1. Pd ad-cluster of 5 atoms on Pt(111), most stable configuration found, no reaction with the surface: r2SCAN+rVV10 (remark: this method missed its lab check; the program warned about an electronic state) binding energy per atom against isolated adatoms (positive if bound) 0.23 eV, energy to detach one atom as an isolated adatom 0.40 eV, binding energy per atom against free atoms (positive if bound) 4.01 eV, energy to split into adsorbed clusters of 3 and 2 atoms 0.56 eV
2. Hf-doped GaAs (F-43m, 6.9×10²⁰ cm⁻³, 3.12% of Ga sites substituted), periodically repeated neutral dopants, lattice constants fixed at the undoped r2SCAN values, no SOC: TASK on r2SCAN geometries (remark: not checked against measurements) computed mean energy of the majority-spin Hf d level in the gap (above the valence band edge) 1.64 eV, computed bottom of the majority-spin Hf d level in the gap (above the valence band edge) 1.54 eV, computed top of the majority-spin Hf d level in the gap (above the valence band edge) 1.77 eV, filling of the majority-spin Hf d level in the gap 50 %, share on Hf of the majority-spin Hf d level in the gap 64 %
3. ordered Mg0.25Zn0.75Se (No. 215), Al_i, ordered alloy: HSE06 hybrid DFT (remark: a lower state may be missing; this method missed its lab check) highest stable charge 3 e, lowest stable charge 0.00 e
4. Ti3SiC2 (P63/mmc), Ta on Ti's site, the lowest of the inequivalent sites: RPBE on r2SCAN geometries (remark: not checked against measurements) solution energy (against bulk Ta and bulk Ti) 0.06 eV
5. (110) surface of copper, initially bare, with 2.8 nitrogen atoms added per square nanometer, recoil ejection of N from the surface, T = 0 K, cell area A = 0.72 nm², outward recoil ⊥ surface, N bound to 4 substrate Cu atoms, height −0.02 Å relative to the topmost atom: PBEsol on r2SCAN geometries (remark: the same calculation in r2SCAN missed its lab check on differences between elements' cohesive energies) frozen-atom removal energy (to take neutral N far away with every atom frozen) 5.50 eV
6. cubic dysprosium sesquioxide, Rh substitutional on Dy, substitutional site 8a, coordination number 6 with O ligands, mean bond length at the site 2.28 Å: r2SCAN meta-GGA (remark: the spin is unsure) unpaired electrons outside 4f shells (charge +3) 3, unpaired electrons outside 4f shells (charge +2) 2, unpaired electrons outside 4f shells (charge +1) 1, unpaired electrons outside 4f shells (charge 0) 0.0, unpaired electrons outside 4f shells (charge -1) 1, unpaired electrons outside 4f shells (charge -2) 2
7. β-Si3N4 (No. 176), Pb_Si, charge -1, spin 1/2, about Cs symmetry, nucleus: Si with 4 N at 1.66 to 1.76 Å, 3.22 Å from the atom with the most spin, mean of 2 alike: DD-PBE0 on HSE06 geometries (remark: this charge is never the stable one; the isotropic part lacks core polarization) isotropic ²⁹Si hyperfine coupling a 4.41 MHz, axial ²⁹Si hyperfine coupling b (A∥ = a + 2b) -1.16 MHz
8. ferroelectric Pca2_1 ZrO2(001) film sandwiched between Ti-terminated TiN(111) electrodes under short-circuit conditions, 8 cation planes thick, rock-salt TiN strained to fit the film, abrupt single-domain model, polarization counted from cubic fluorite, with 1 O added for each outermost cation at its top interface, at the bottom electrode: RPBE on r2SCAN+rVV10 geometries (remark: the same calculation in r2SCAN+rVV10 missed its lab check; includes any change in the interface's bonding) change in the electron barrier on polarization switching (pointing away from the electrode minus toward it) 0.32 eV